{"formula": "(100)-oriented Ho6ErS8 surface", "sg": "Fm-3m", "xc": "r2SCAN", "surface energy [J/m2]": 0.71}
{"formula": "Y4PtTe", "sg": "Pnma", "xc": "r2SCAN, from the Fermi surface", "mean plasma frequency [eV]": 2.06}
{"formula": "YNiSi", "sg": "P4/nmm", "xc": "r2SCAN", "remark": "the magnetic order is undecided", "magnetic moment [μB/atom]": 0.04}
{"formula": "Ag2HgSnSe2S2", "sg": "C2", "xc": "HSE06", "computed band gap [eV]": 0.84}